formula	symmetry	theory	remark	enthalpy of mixing ΔH_mix from the P2/m end members Rb2YScSe4 and Rb2YScS4 [meV atom⁻¹]
Rb2YScSe2S2	P2/m	SCAN	doubtful: it includes the strain energy of another functional's geometry	5.164